Calculated properties

Bi25O38 (space group P1, #1) by DFT (r2SCAN) → atomic volume 17 Å^3/atom
ZrRhGe (space group Pnma, #62), (100) facet by DFT (r2SCAN) → surface energy 2.2 J m-2